With r2SCAN+U, we obtain for rhombohedral MnFe$_2$Sb$_2$(PO$_4$)$_6$ (space group R-3, No. 148) an electrons per atom (filled shells, Sb 5p) of 1.1, a band centre from the valence band top (filled shells, Sb 5p) of -7.18 eV, an electrons per atom (filled shells, P 3p) of 1.0, a band centre from the valence band top (filled shells, P 3p) of -5.42 eV, an electrons per atom (filled shells, O 2p) of 5.1 and a band centre from the valence band top (filled shells, O 2p) of -3.13 eV.

Calculations on monoclinic La$_8$PtCu$_2$ (space group C2/m, No. 12) with r2SCAN yield an electrons per atom (filled shells, La 5d) of 2.3, a band centre from the Fermi level (filled shells, La 5d) of -1.34 eV, an electrons per atom (filled shells, La 4f) of 0.1, a band centre from the Fermi level (filled shells, La 4f) of -1.23 eV, an electrons per atom (filled shells, Pt 5d) of 8.9 and a band centre from the Fermi level (filled shells, Pt 5d) of -3.54 eV.

With r2SCAN, we obtain for orthorhombic CePt$_4$P$_2$ (space group Pnma, No. 62) an electrons per atom (filled shells, P 3p) of 3.5 and a band centre from the Fermi level (filled shells, P 3p) of -5.44 eV.

Calculations on trigonal Ba$_2$CdZnO$_2$Se$_2$ (space group P3m1, No. 156) with r2SCAN yield an electrons per atom (filled shells, O 2p) of 5.4, a band centre from the valence band top (filled shells, O 2p) of -1.29 eV, an electrons per atom (filled shells, Se 4p) of 5.3 and a band centre from the valence band top (filled shells, Se 4p) of -1.63 eV.

With r2SCAN, we obtain for rhombohedral LaNi$_2$Rh (space group R-3m, No. 166) an electrons per atom (filled shells, Rh 4d) of 8.3 and a band centre from the Fermi level (filled shells, Rh 4d) of -2.59 eV.

Calculations on trigonal ZrTiCS (space group P-3m1, No. 164) with r2SCAN yield an electrons per atom (filled shells, S 3p) of 4.6 and a band centre from the Fermi level (filled shells, S 3p) of -5.08 eV.

Calculations on tetragonal YIn$_2$Ga (space group P4/mmm, No. 123) with r2SCAN yield an electrons per atom (filled shells, Ga 4s) of 1.2, a band centre from the Fermi level (filled shells, Ga 4s) of -5.84 eV, an electrons per atom (filled shells, Ga 4p) of 2.0 and a band centre from the Fermi level (filled shells, Ga 4p) of -2.85 eV.

With r2SCAN, we obtain for tetragonal HfTaMnRu (space group P4mm, No. 99) an electrons per atom (filled shells, Hf 5d) of 3.0, a band centre from the Fermi level (filled shells, Hf 5d) of -2.79 eV, an electrons per atom (filled shells, Ta 5d) of 3.8, a band centre from the Fermi level (filled shells, Ta 5d) of -3.14 eV, an electrons per atom (filled shells, Mn 3d) of 6.0 and a band centre from the Fermi level (filled shells, Mn 3d) of -1.78 eV.

With r2SCAN, we obtain for tetragonal IrGaSn (space group I4/mmm, No. 139) an electrons per atom (filled shells, Ir 5d) of 8.1, a band centre from the Fermi level (filled shells, Ir 5d) of -3.21 eV, an electrons per atom (filled shells, Ga 4s) of 1.2, a band centre from the Fermi level (filled shells, Ga 4s) of -7.11 eV, an electrons per atom (filled shells, Ga 4p) of 2.0 and a band centre from the Fermi level (filled shells, Ga 4p) of -4.17 eV.

With r2SCAN+rVV10, we obtain for orthorhombic BaAg$_2$GaSe$_4$ (space group I222, No. 23) an electrons per atom (filled shells, Ga 4p) of 1.8, an electrons per atom (filled shells, Se 4p) of 4.8 and a band centre from the Fermi level (filled shells, Se 4p) of -2.35 eV.

Calculations on Mg16PtZn12 (space group Cm) with r2SCAN yield an electrons per atom (filled shells, Pt 5d) of 9.5, a band centre from the Fermi level (filled shells, Pt 5d) of -3.53 eV, an electrons per atom (filled shells, Zn 3d) of 10 and a band centre from the Fermi level (filled shells, Zn 3d) of -7.69 eV.

Calculations on tetragonal AgTlAt$_2$ (space group I4/mcm, No. 140) with r2SCAN+rVV10 yield an electrons per atom (filled shells, At 6p) of 5.3 and a band centre from the valence band top (filled shells, At 6p) of -1.85 eV.

With r2SCAN, we obtain for orthorhombic V$_3$GaN (space group Cmcm, No. 63) an electrons per atom (filled shells, V 3d) of 3.8, a band centre from the Fermi level (filled shells, V 3d) of -2.14 eV, an electrons per atom (filled shells, Ga 4s) of 1.2, a band centre from the Fermi level (filled shells, Ga 4s) of -7.35 eV, an electrons per atom (filled shells, Ga 4p) of 2.6 and a band centre from the Fermi level (filled shells, Ga 4p) of -3.07 eV.

Calculations on tetragonal Ca$_3$FeAlZr$_2$SiO$_{12}$ (space group I-42d, No. 122) with r2SCAN+U yield an electrons per atom (filled shells, Si 3p) of 0.9, a band centre from the valence band top (filled shells, Si 3p) of -4.60 eV, an electrons per atom (filled shells, O 2p) of 5.2 and a band centre from the valence band top (filled shells, O 2p) of -2.32 eV.

Calculations on monoclinic LaSc$_3$Se$_6$ (space group P2$_1$/m, No. 11) with r2SCAN yield an electrons per atom (filled shells, La 5d) of 1.8, an electrons per atom (filled shells, La 4f) of 0.2, a band centre from the valence band top (filled shells, La 4f) of -1.87 eV, an electrons per atom (filled shells, Sc 3d) of 1.6, an electrons per atom (filled shells, Se 4p) of 4.7 and a band centre from the valence band top (filled shells, Se 4p) of -2.62 eV.

Calculations on trigonal Li$_3$CeSb$_2$ (space group P-3m1, No. 164) with r2SCAN yield an electrons per atom (filled shells, Ce 5d) of 1.9, an electrons per atom (filled shells, Ce 4f) of 1.2, a band centre from the valence band top (filled shells, Ce 4f) of -0.09 eV, an electrons per atom (filled shells, Sb 5s) of 1.6, a band centre from the valence band top (filled shells, Sb 5s) of -8.74 eV and an electrons per atom (filled shells, Sb 5p) of 4.3.

With r2SCAN, we obtain for rhombohedral La$_6$RuRh$_2$Pd (space group R3, No. 146) an electrons per atom (filled shells, La 5d) of 2.0, a band centre from the Fermi level (filled shells, La 5d) of -1.91 eV, an electrons per atom (filled shells, La 4f) of 0.2, a band centre from the Fermi level (filled shells, La 4f) of -1.99 eV, an electrons per atom (filled shells, Ru 4d) of 7.4 and a band centre from the Fermi level (filled shells, Ru 4d) of -2.00 eV.

With r2SCAN, we obtain for hexagonal Gd$_2$In (space group P6$_3$/mmc, No. 194) an electrons per atom (filled shells, In 5p) of 2.4 and a band centre from the Fermi level (filled shells, In 5p) of -1.23 eV.

With r2SCAN, we obtain for hexagonal TaCo$_3$B$_2$ (space group P6/mmm, No. 191) an electrons per atom (filled shells, Ta 5d) of 3.9, a band centre from the Fermi level (filled shells, Ta 5d) of -3.18 eV, an electrons per atom (filled shells, Co 3d) of 7.8, a band centre from the Fermi level (filled shells, Co 3d) of -2.60 eV, an electrons per atom (filled shells, B 2p) of 2.7 and a band centre from the Fermi level (filled shells, B 2p) of -4.87 eV.

Calculations on L21 Ru$_2$VGe with r2SCAN yield an electrons per atom (filled shells, Ru 4d) of 7.5, a band centre from the Fermi level (filled shells, Ru 4d) of -3.35 eV, an electrons per atom (filled shells, V 3d) of 3.8, a band centre from the Fermi level (filled shells, V 3d) of -2.59 eV, an electrons per atom (filled shells, Ge 4s) of 1.3 and a band centre from the Fermi level (filled shells, Ge 4s) of -10.41 eV.

With r2SCAN+rVV10, we obtain for C3H8AgN5S3 (space group C2/c) an electrons per atom (filled shells, H 1s) of 0.5, a band centre from the valence band top (filled shells, H 1s) of -8.41 eV, an electrons per atom (filled shells, S 3p) of 4.4 and a band centre from the valence band top (filled shells, S 3p) of -2.23 eV.

With r2SCAN+rVV10, we obtain for C12H10BiI3N2 (space group P-1) an electrons per atom (filled shells, Bi 6s) of 2.0, a band centre from the valence band top (filled shells, Bi 6s) of -9.70 eV, an electrons per atom (filled shells, Bi 6p) of 2.1, a band centre from the valence band top (filled shells, Bi 6p) of -3.22 eV, an electrons per atom (filled shells, I 5p) of 5.4 and a band centre from the valence band top (filled shells, I 5p) of -0.95 eV.

With r2SCAN, we obtain for tetragonal TlGd(PO$_4$)$_2$ (space group I-4m2, No. 119) an electrons per atom (filled shells, Gd 4f) of 7.1, a band centre from the valence band top (filled shells, Gd 4f) of -1.78 eV, an electrons per atom (filled shells, P 3p) of 1.0, a band centre from the valence band top (filled shells, P 3p) of -4.81 eV, an electrons per atom (filled shells, O 2p) of 5.0 and a band centre from the valence band top (filled shells, O 2p) of -2.53 eV.

Calculations on monoclinic Pd$_4$Au$_5$Ga (space group C2/m, No. 12) with r2SCAN yield an electrons per atom (filled shells, Pd 4d) of 9.4, a band centre from the Fermi level (filled shells, Pd 4d) of -2.52 eV, an electrons per atom (filled shells, Au 5d) of 9.7, a band centre from the Fermi level (filled shells, Au 5d) of -4.20 eV, an electrons per atom (filled shells, Ga 4s) of 1.3 and a band centre from the Fermi level (filled shells, Ga 4s) of -6.83 eV.